Calculated properties

Formula	System	Theory	Remark	Result
amorphous Ga-Zn mixed oxide with a molar Ga-to-Zn ratio of 1:5	Zn atom (bonded to 4 O; 3.85 Å from the defect) at interstitial H (charge +1; as a hydroxyl; nearest metals Zn at 2.4 Å, Zn at 2.4 Å, Zn at 2.5 Å, Zn at 2.5 Å and Zn at 2.7 Å)	LAK on r2SCAN geometries	such values missed their lab check; a learned potential made the glass	⁶⁷Zn C_Q -6.8 MHz
amorphous In-Zn mixed oxide with a molar In-to-Zn ratio of 1:5	Zn atom (bonded to 4 O; 3.72 Å from the defect) at an O vacancy (charge 0; the missing O was bonded to 1 In and 3 Zn; nearest metals Zn at 1.7 Å, In at 1.8 Å, Zn at 2.1 Å, Zn at 2.2 Å and Zn at 3.2 Å)	r2SCAN	such values missed their lab check; a learned potential made the glass; includes a lasting rearrangement of the glass	⁶⁷Zn C_Q 20.8 MHz; η (EFG) 0.37
amorphous In-Zn oxide (In:Zn = 1:2)	Zn atom (bonded to 4 O at 1.95 to 2.06 Å), defect-free, quenched sample 7	r2SCAN	such values missed their lab check; a learned potential made the glass	⁶⁷Zn C_Q 17.8 MHz; η (EFG) 0.68
amorphous In-Ga-Zn oxide (In:Ga:Zn = 1:3:6)	Zn atom (bonded to 4 O at 1.92 to 1.99 Å), defect-free, quenched sample 5	r2SCAN	such values missed their lab check; a learned potential made the glass	⁶⁷Zn C_Q -18.4 MHz; η (EFG) 0.66